F_ad on free-standing ML 2H-WSe2 at 4% tensile biaxial strain
functional: HSE06
remark: such sites, shapes and spins missed their lab check
F atom height h relative to the outer atomic plane of the sheet at charge 0: 1.72 Å
Bader charge of the F atom in charge state 0: -0.61 e
M_tot (spin only, q = -1): 0.0 μ_B
nearest-neighbor F–Se distance in charge state -1: 2.52 Å
F atom height h relative to the outer atomic plane of the sheet at charge -1: 1.63 Å
Bader charge of the F atom in charge state -1: -0.80 e